At the r2SCAN meta-GGA level, Fe3CoGa(11-23) surface (R-3m) shows a specific surface energy of 2.30 J m-2.

At the r2SCAN meta-GGA level, MoNiSi(012) surface (Pnma) (without spin polarization) shows a specific surface energy of 2.48 J m-2.

According to r2SCAN+U, Mg3Ni3MnO8(10-1) surface (C2/m) has a specific surface energy of 2.28 J m-2.

According to r2SCAN meta-GGA, ZrInSn(001) surface (I4_1/amd) has a specific surface energy of 0.85 J m-2.

According to r2SCAN+rVV10, the (11-3) surface of PdSe2I6 (P-1) has a specific surface energy of 0.22 J m-2.

At the r2SCAN+rVV10 level, GeI2Br2(20-1) surface (C2/c) shows a specific surface energy of 0.12 J m-2.

At the r2SCAN meta-GGA level, the (011) surface of CuAlSnS4 (Imma) (remark: may be polar) shows a specific surface energy of 0.55 J m-2.

At the r2SCAN meta-GGA level, Mn12Ge5(12-32) surface (R32) shows a specific surface energy of 1.32 J m-2.

At the r2SCAN meta-GGA level, Nb5N6(0001) surface (P6_3/mcm) shows a specific surface energy of 2.26 J m-2.

According to r2SCAN meta-GGA, the (110) surface of Na4MgSi2Se6 (C2) has a specific surface energy of 0.37 J m-2.

According to r2SCAN+rVV10, NaBaBS3(001) surface (C2/m) has a specific surface energy of 0.48 J m-2.

According to r2SCAN meta-GGA, the (105) surface of BaMn2Ge2 (I4/mmm) has a specific surface energy of 0.86 J m-2.